First-principles data

Calculations on B on Ga's site next to a vacancy of Ga in zinc-blende GaAs (space group F-43m) (charge -2, spin 1/2, about Cs symmetry, nucleus: As with 4 Ga at 2.45 to 2.48 Å, 3.97 Å from the atom with the most spin, mean of 2 alike) with r²SCAN on HSE06 geometries (remark: the isotropic part lacks core polarization; in a test radical the isotropic part was over 25% off the all-electron value) yield an isotropic ⁷⁵As hyperfine coupling a of 27.5 MHz and an axial ⁷⁵As hyperfine coupling b (A∥ = a + 2b) of 17.3 MHz.